Calculated properties

monoclinic hafnium oxide, Mg_{Hf}–V_{O} complex, charge +1, spin 1/2, on the O site with 3 Hf at a mean 2.08 Å, about C1 symmetry, nucleus: O with 3 Hf at 2.04 to 2.17 Å, 2.58 Å from the atom with the most spin; PBEsol on HSE06 geometries (remark: this charge is never the stable one); isotropic hyperfine interaction with the oxygen-17 nucleus: -11.4 MHz; uniaxial hyperfine constant b of the oxygen-17 nucleus (A∥ = a + 2b): -17.0 MHz; integrated spin magnetization in the atom's Voronoi volume: 0.108 electrons
H-covered 4H-SiC(000-1) with bilayer steps, apart from the reacting sites, reaction SiH4(g) → SiH3* + H* (dissociative adsorption; SiH3 goes to the C atom and H to the Si atom) at an atom of a step's edge and a top atom bonded to it (bare Si and bare C), slab model with a 2.62 nm² lateral cell; RPBE//r2SCAN+rVV10 (remark: not checked against measurements); adsorption energy before reaction, E(adsorbed) − E(separated): 0.18 eV; ΔE_rxn from the separated reactants to the product: -2.31 eV
amorphous HfO2 on amorphous In3GaZn2O8, mean line of the regular In atoms inside the amorphous In3GaZn2O8 in a stack; PBEsol on HSE06 geometries (remark: one small model of the interface); standard deviation of the initial-state In 3d core-level shift across atoms: 0.20 eV
amorphous In-Ga-Zn-O (In:Ga:Zn = 4:2:3), O atom (bonded to 2 In and 1 Zn; 2.38 Å from the defect) at an O vacancy holding one H (charge -1; as H on metal; the missing O was bonded to 3 In and 1 Zn; nearest metals In at 1.9 Å, In at 2.2 Å, In at 2.2 Å, In at 2.4 Å and Zn at 2.9 Å); r2SCAN (remark: such values missed their lab check; a learned potential made the glass; it may ionize in a larger cell; metals trap two of the electrons, and in HSE06 such forms are almost never as stable as charge +1); ¹⁷O quadrupole coupling C_Q (eQV_zz/h): 5.06 MHz; asymmetry parameter of the nuclear quadrupole interaction: 0.69
α-cristobalite SiO2(101) with 4.9 single silanols per nm², C atom (in C6H17HfN2O; bonded to 3 H and N; 3.1 Å above the adsorbate-free surface's top heavy atom) of the adsorbed product of the step O-Hf(NEtMe)3* + H2O → O-Hf(NEtMe)2(OH)* + HNEtMe (earlier: Hf(NEtMe)4 binds at O-H and loses NEtMe as HNEtMe), coverage 0.61 per nm²; PBEsol ΔSCF on r2SCAN+rVV10 geometries (remark: its lab check passed, but had no case like this; the product may have lower forms); BE(C 1s) relative to E_vac of the surface prior to adsorption (single-line experimental calibration): 291.04 eV
amorphous Si3N4 film surface with NH2 and NH site densities of 4.3 and 4.3 nm⁻², respectively, butyltrihydroxysilane adsorbed, at a gas pressure of 10 Pa, in a 1.16 nm² simulation cell; transition-state theory on r2SCAN+rVV10 (remark: not checked against measurements; one patch of a glass that a learned potential made; the slab has a lower form); log10 θeq of the intact molecule at 250 °C, neglecting reactions: -2.9
Ni (nickel) (Fm-3m, no. 225), He–vacancy complex, FM, He coordinated by 12 Ni; PBEsol on rescaled RPBE geometries (remark: not checked against measurements); interstitial He–vacancy binding energy without zero-point correction (positive = attractive): 2.72 eV; vacancy trapping energy of interstitial helium (ZPE from RPBE, positive if trapping is favorable): 2.72 eV
amorphous Al2O3 with 7.2 OH per nm², S atom (in F2S; bonded to 2 F, and to O of the surface) of reacted SF4 (split into F2OS (with O from the slab, with no bond to the surface), HF (with H from the slab, with no bond to the surface) and F (on Al)), coverage 0.90 per nm²; r2SCAN+rVV10 (remark: one small patch, and a learned potential made the glass; the surface is metastable, as it has a lower form; other products may be lower); d_min(S–F): 1.60 Å; d_max(S–F): 1.62 Å; interatomic distance of the S-O bond (adsorbate to substrate): 1.44 Å; height above the topmost non-hydrogen atom of the adsorbate-free surface: 0.3 Å
monolayer In2S3 in the α-In2Se3 structure, biaxial strain ε = +4%, relaxation started from a polar configuration, tetrahedrally coordinated metal below and octahedrally coordinated metal above; r2SCAN+rVV10 (remark: not checked against measurements); unit cell length a: 4.024 Å; height difference h between the uppermost and lowermost atomic planes: 6.15 Å; height of the middle anion above the metals' mean: 0.403 Å; out-of-plane 2D polarisation (positive upwards): -13.71 pC/m; ΔV (vacuum above minus vacuum below): -1.549 V; mean in-plane 2D stress (positive if tensile): 4.14 N/m
4-layer MoSe2 homostructure with AbA CaC AbA BaB interlayer registry, anion positions in capital letters, lowest atomic plane first; rev-vdW-DF2 with spin-orbit coupling (remark: not checked against measurements); energy of the valence band top at the Gamma point measured from the vacuum level above: -5.244 eV; projected weight of the highest-energy valence band state on layer 1 from the bottom: 8 %; projected weight of the highest-energy valence band state on layer 2 from the bottom: 35 %; projected weight of the highest-energy valence band state on layer 3 from the bottom: 45 %; projected weight of the highest-energy valence band state on layer 4 from the bottom: 12 %; CBM energy at 0.56 of the distance from Γ to K, referenced to the top-surface vacuum level: -4.324 eV
bare amorphous InGaZnO4, C atom (in C4H10Ga; bonded to 2 H, C and Ga; C-C 1.53 Å, C-Ga 1.99 Å) of reacted GaEt3 (split into C4H10Ga (on O) and C2H5 (on Ga)), coverage 0.86 per nm²; r2SCAN+rVV10 (remark: one small patch, and a learned potential made the glass; other products may be lower); d_min(C–H): 1.10 Å; d_max(C–H): 1.11 Å; height above the topmost non-hydrogen atom of the adsorbate-free surface: -0.2 Å
bare Ru(0001) surface, RuO4 adsorbed on a full inhibitor layer of butylphosphonic acid (bound by BuPO3H2 → PC4H10O3* + ½ H2; 5.7 per nm²), less one molecule per cell,, at a gas pressure of 10 Pa, in a 1.57 nm² simulation cell; transition-state theory on r2SCAN+rVV10 (remark: not checked against measurements; it binds more strongly between the inhibitors; the adsorbed precursor is ionized, so this holds only at about one per cell; the reference layer relaxed to a lower form; with estimated vibrations); log10 θeq of the intact molecule at 250 °C, neglecting reactions: 0.0